Calculated properties

| Crystal | Space group | Theory | Remark | Result |
|---|---|---|---|---|
| Sr-Zn-Al compound Sr3Zn3Al | C2/m | r2SCAN meta-GGA | the magnetic order is undecided | magnetization M 0.0 μB per atom |
| strontium zinc antimonide (SrZnSb2) | Pnma | r2SCAN meta-GGA | - | shear modulus G 24 GPa; Young's modulus 61 GPa |